First-principles data

| Formula | Case | Theory | Remark | Result |
|---|---|---|---|---|
| the reaction 2 Ni(iPr-amd)2(g) + 4 [Al(CH3)2Cl]2(g) → Ni2Al3(s) + 4 Al(iPr-amd)Cl2(g) + Al(CH3)3(g) + 13 CH3(g) | iPr-amd: N,N'-diisopropylacetamidinate | ωB97M(2) with measured sublimation enthalpies and rev-vdW-DF2's formation energy of the solid | the same calculation in ωB97M-V missed its lab check | enthalpy of reaction at 298 K 16.63 eV |
| Cd-doped 4H-SiC (P6₃mc, 1.3×10²¹ cm⁻³, 2.78% of Si sites substituted) | periodic array of neutral dopants, site beside 4 C (hexagonal), at the undoped r2SCAN lattice, site symmetry 3m, no spin-orbit coupling | HSE06 on r2SCAN geometries | not checked against measurements; another form is close in energy, and other methods may prefer it; the valence band edge is ill-defined | computed band-centre energy of the second-lowest minority-spin gap-state band, referenced to the VBM 1.01 eV; computed second-lowest minority-spin in-gap impurity band bottom relative to the VBM 0.83 eV; computed E_top of the second-lowest minority-spin gap impurity band, referenced to EV 1.45 eV; filling of the second-lowest minority-spin dopant-induced band in the gap 1 %; Cd character of the second-lowest minority-spin in-gap impurity band 20 %; neighbor-atom character around Cd of the second-lowest in-gap impurity band in the minority-spin channel 41 % |
| pre-reaction complex for the gas-phase abstraction reaction Ta(CH3)3Cl2 + H → Ta(CH2)(CH3)2Cl2 + H2 | doublet | r2SCAN-D4//ωB97X-D3(BJ) | not checked against measurements | ΔH(298 K) relative to separated reactants -2.1 kJ mol⁻¹ |
| H-covered diamond(110) | reaction Cl(g) + H* → HCl(g) (abstraction by a radical) at a surface C atom, 1.07 nm² cell | HSE06-D3(BJ)//r2SCAN+rVV10 | not checked against measurements | reaction energy after desorption of the gaseous product, relative to the separated reactants -0.28 eV |